Simulation summary

With r2SCAN, we obtain for Co₄Al₃Si (P4/mmm, No. 123) a bulk modulus B0 of 202 GPa.